r²SCAN run on Zn substituting for Al at the Σ3 (111)[1-10] symmetric tilt grain boundary in CsCl-type RhAl, one solute atom per 0.61 nm² (remark: not checked against measurements; the fracture surfaces are metastable) finished: change in ideal work of separation per segregant atom, Rice-Wang thermodynamic model, segregant at its most favourable site on either fracture surface (negative if embrittling) = 0.12 eV, solute-induced change in work of separation, with the solute at its most stable site on either fracture surface = 0.03 J m⁻², surface segregation energy from a substitutional site in bulk RhAl, solute at its most stable site on either fracture surface (negative if bound) = -0.01 eV
r²SCAN run on interstitial B at the metastable form of the coincidence interface of C54 TiSi2(001) with N-terminated wurtzite AlN(000-1), one solute atom per 0.79 nm², matched at 4:9 surface cells, rotated by 0.1°, AlN strained by 2.5% and 1.9%, with a the shortest axis and c the longest (remark: this method missed its lab check; an idealized interface, with no sites tried inside the AlN; the clean interface may be only metastable; may not be fully relaxed; the conductor would break within itself first; the fracture surfaces are metastable) finished: change in ideal work of separation per segregant atom, Rice-Wang thermodynamic model, segregant on the TiSi2 fracture surface (negative if embrittling) = -0.08 eV, change in work of separation per unit area, solute on the TiSi2 fracture surface = -0.02 J m⁻²